{"formula": "TlCdInBr₄", "sg": "P2₁/m", "xc": "r2SCAN+rVV10", "mean Bader charge (Tl) [e]": 0.69, "mean Bader charge (Cd) [e]": 0.98, "mean Bader charge (In) [e]": 0.77, "mean Bader charge (Br) [e]": -0.61}
{"formula": "Sr2Sb", "sg": "I4/mmm", "xc": "r2SCAN+rVV10", "plasma frequency [eV]": 1.12, "rms Fermi velocity [×10⁵ m/s]": 2.61, "resistivity times mean free path [×10⁻¹⁶ Ω m²]": 109, "lowest plasma frequency [eV]": 0.46, "highest plasma frequency [eV]": 1.33, "resistivity times mean free path along best axis [×10⁻¹⁶ Ω m²]": 78.9}
{"formula": "BeTe", "sg": "R3̄m", "xc": "r2SCAN+rVV10", "hole mass (in the ab plane) [m_e]": 0.44, "hole mass (along c) [m_e]": 4.9}
{"formula": "CsAgYCl₆", "sg": "C2", "xc": "r2SCAN+rVV10", "formation energy [eV per atom]": -1.9}
{"formula": "CaAu₈In₃", "sg": "R3m", "xc": "r²SCAN", "plasma frequency [eV]": 4.54, "rms Fermi velocity [×10⁵ m/s]": 5.33, "resistivity times mean free path [×10⁻¹⁶ Ω m²]": 14.8, "lowest plasma frequency [eV]": 4.46, "highest plasma frequency [eV]": 4.59, "resistivity times mean free path along best axis [×10⁻¹⁶ Ω m²]": 14.3}
{"formula": "VFe₂Pd", "sg": "P4/mmm", "xc": "r²SCAN", "electrons per atom (filled shells, V 3d)": 3.9, "band centre from the Fermi level (filled shells, V 3d) [eV]": -2.14, "electrons per atom (filled shells, Fe 3d)": 6.7, "band centre from the Fermi level (filled shells, Fe 3d) [eV]": -2.80, "electrons per atom (filled shells, Pd 4d)": 9.3, "band centre from the Fermi level (filled shells, Pd 4d) [eV]": -4.05}
{"formula": "La₆As₂TeSe₃", "sg": "C2/m", "xc": "r2SCAN+rVV10", "volume [Å³ per atom]": 29}
{"formula": "Ti₅TaZn₄", "sg": "P4/mmm", "xc": "r²SCAN", "magnetic moment [μB per atom]": 0.0}